Computed values

## amorphous InGaZnO₄ quenched at 270 K/ps, O atom (bonded to 1 Ga and 2 Zn at 1.91 to 2.01 Å), defect-free quenched configuration #6
LAK on r2SCAN geometries results
remark: such values missed their lab check; a learned potential made the glass; the sign means little, as η is near 1
¹⁷O NMR quadrupolar coupling parameter C_Q: -2.86 MHz